Crystal	Space group	Case	Functional	Remark	Result
La-Pt-Sn compound LaPtSn	P31m	Sb atom occupying a Sn lattice site, substitution level 1/9	DFT-PBEsol	-	substitution energy 0.27 eV
SiP2	-	sheet	DFT-PBEsol	-	ionization potential 5.52 eV
Na2SrSnI6 (sodium strontium tin iodide)	R3	neutral vacant Sr site, 40-atom supercell	revTPSS	-	net spin moment of the cell 2 μB; largest spin moment on one atom 0.126 μB
fluorite-type AuIn2	-	Ru atom occupying an In lattice site, Ru doping level: 6.25%	DFT-r2SCAN	-	lattice constant a 6.513 Å; mean distance from the doped site to its 4 nearest neighbours 2.823 Å; change in volume per atom -2.354 %
Cd2 S2 Se3 Zn3	Imm2	(100) surface plane, film 6.0 angstroms in thickness	HISS	-	calculated smallest direct gap 2.926 eV
BiSeBr (bismuth selenobromide)	P3m1	sheet, layer count 2	sX-LDA	-	mean electron mass 0.25 electron masses
As1 S2 Y3	P-3m1	-	DFT-r2SCAN	-	volume 22.3 Å³ per atom
Nb2Ni3Si (niobium nickel silicide)	P6_3/mmc	-	DFT-PBEsol	-	density of states within about 0.4 eV of the Fermi level 1.258 states/eV per atom
Co-Ni compound Co2Ni7	P-31m	-	DFT-PBEsol	-	elastic constant C13 125.7 GPa; elastic constant C33 451.8 GPa; elastic constant C44 103.1 GPa; largest spin moment on one atom 1.721 μB; Poisson's ratio (Hill average) 0.284; longitudinal speed of sound in a polycrystal 6.448 km/s
In3SbTe2 (IST)	C2/m	Se atom occupying a Te lattice site, substitution level 1/10	DFT-r2SCAN	doubtful: it includes the strain energy of another functional's geometry	substitution energy -0.29 eV
Ga2 N1 P1	P1	S atom occupying a P lattice site (site 2 of 2), substitution level 1/8	DFT-r2SCAN	-	substitution energy 0.13 eV
beta-cobalt pyroarsenate	-	(110) surface plane, film 14.9 angstroms in thickness	DFT-r2SCAN	-	net moment 0.55 μB per atom